First-principles data

| Formula | Space group | System | Functional | Remark | Energy relative to the P3m1 order with 22% unlike pairs [meV/atom] |
|---|---|---|---|---|---|
| Mo2STe3 | P-3m1 | P3m1 order with 14% unlike pairs | PET-MAD-S 1.6 (machine-learned potential) | doubtful: it includes the strain energy of another functional's geometry | -1.259 |